At the r²SCAN level, Ce2N2Cl5 (space group Cmmm) (at 1 GPa) shows a largest Ce–ligand distance in the first coordination shell of 2.019 Å and a ΔV/V0 of -3.489 %.
According to r²SCAN, CeRu2CP (space group Cmcm) has a largest Ce–ligand distance in the first coordination shell of 2.668 Å.